Compound	Case	Functional	Remark	Result
aminated monoclinic HfO2(001), with 3.8 bridging NH2 and 3.8 bridging OH per nm²	surface Hf atom (bonded to 5 O and N, and to O of the adsorbate; 1.2 Å below the adsorbate-free surface's top heavy atom) beside intact adsorbed CO2, coverage 0.95 per nm²	r2SCAN on r2SCAN+rVV10 geometries	the surface is metastable, as it has a lower form; at best metastable, as a reacted form is lower	Hf Bader charge (ground state) 2.63 e; net Bader charge of the core-ionized hafnium atom, core-hole charge included 2.75 e
amorphous Al2O3 surface with OH at an areal density of 7.2 nm⁻²	Hf atom (bonded to 4 N, and to O of the surface) of intact adsorbed Hf(NEtMe)4, surface coverage 0.45 nm⁻²	r2SCAN on r2SCAN+rVV10 geometries	one small patch, and a learned potential made the glass; the surface is metastable, as it has a lower form; at best metastable, as a reacted form is lower	Hf Bader charge (ground state) 2.38 e; net Bader charge of the core-ionized hafnium atom, core-hole charge included 2.36 e; adsorbate Bader electron gain in the core-hole state (overstates charge transfer) 0.12